{"formula": "Na2MgZrS4", "sg": "P2/m", "xc": "r2SCAN+D3(BJ)", "mean electronic relative permittivity": 5.470, "long-wavelength refractive index (mean over directions)": 2.339}
{"formula": "chalcopyrite-type zinc germanium phosphide", "case": "under +1.12% shear between [100] and [001]", "xc": "GGA-PBEsol", "remark": "doubtful", "mean electronic relative permittivity": 12.29, "long-wavelength refractive index (mean over directions)": 3.506, "measured": "unstrained ZnGeP2 (I-42d): refractive index = 3.14 (at 2300 nm); unstrained ZnGeP2 (chalcopyrite, I-42d): electronic permittivity = 10.07"}
{"formula": "BaAsH", "sg": "R3m, no. 160", "xc": "GGA-PBEsol", "remark": "doubtful", "mean electronic relative permittivity": 8.344, "long-wavelength refractive index (mean over directions)": 2.889}
{"formula": "Mg2AgAlS4", "sg": "I-42m", "xc": "r2SCAN+D3(BJ)", "mean electronic relative permittivity": 4.458, "long-wavelength refractive index (mean over directions)": 2.111, "birefringence (extraordinary less ordinary index)": -0.059}
{"formula": "SrZnC2N4", "sg": "Cmcm, no. 63", "xc": "r2SCAN meta-GGA", "mean electronic relative permittivity": 3.375, "long-wavelength refractive index (mean over directions)": 1.837}
{"formula": "BaSrCa2O4", "sg": "P4/mmm", "xc": "r2SCAN meta-GGA", "mean electronic relative permittivity": 3.651, "long-wavelength refractive index (mean over directions)": 1.911, "birefringence (extraordinary less ordinary index)": 0.000}
{"formula": "Pb2ZnSSe2", "sg": "Imm2, no. 44", "xc": "GGA-PBEsol", "remark": "doubtful", "mean electronic relative permittivity": 12.96, "long-wavelength refractive index (mean over directions)": 3.600}
{"formula": "Mg2Cd3Se2Te3", "sg": "Imm2, no. 44", "xc": "GGA-PBEsol", "remark": "doubtful", "mean electronic relative permittivity": 7.029, "long-wavelength refractive index (mean over directions)": 2.651}
{"formula": "Zn6SeTe5", "sg": "Pmm2, no. 25", "xc": "GGA-PBEsol", "remark": "doubtful", "mean electronic relative permittivity": 8.907, "mean lattice thermal conductivity at 300 K [W/(m K)]": 11.29, "mean lattice thermal conductivity at 300 K with a single isotope of each element [W/(m K)]": 11.62, "long-wavelength refractive index (mean over directions)": 2.984}
{"formula": "CdMgSSe", "sg": "P3m1, no. 156", "xc": "GGA-PBEsol", "remark": "doubtful", "mean electronic relative permittivity": 5.522, "long-wavelength refractive index (mean over directions)": 2.350}
{"formula": "Sr4SnPbO8", "sg": "C2/m, no. 12", "xc": "SG4", "mean electronic relative permittivity": 4.326, "long-wavelength refractive index (mean over directions)": 2.080}
{"formula": "Cs2Pb2Cl5Br", "sg": "Amm2", "xc": "GGA-PBEsol", "mean electronic relative permittivity": 4.024, "long-wavelength refractive index (mean over directions)": 2.006}
{"formula": "Cs2Ag2TiTe4", "sg": "C222, no. 21", "xc": "GGA-PBEsol", "remark": "doubtful", "mean electronic relative permittivity": 6.904, "long-wavelength refractive index (mean over directions)": 2.627}
{"formula": "HfZr2SiC4", "sg": "P3m1, no. 156", "case": "-1.5% (11-20) biaxial strain", "xc": "GGA-PBEsol", "remark": "doubtful", "mean electronic relative permittivity": 15.56, "long-wavelength refractive index (mean over directions)": 3.944}
{"formula": "SrNiTeO6", "sg": "P312, no. 149", "case": "(0001)-plane biaxial strain: +3.6%, cell clamped out of plane", "xc": "GGA-PBEsol", "remark": "doubtful", "mean electronic relative permittivity": 5.806, "long-wavelength refractive index (mean over directions)": 2.410}
{"formula": "aluminum niobate (AlNbO4)", "sg": "I-4m2, no. 119", "case": "initial space group Imm2", "xc": "AM05", "mean electronic relative permittivity": 4.975, "long-wavelength refractive index (mean over directions)": 2.230, "birefringence (extraordinary less ordinary index)": -0.022}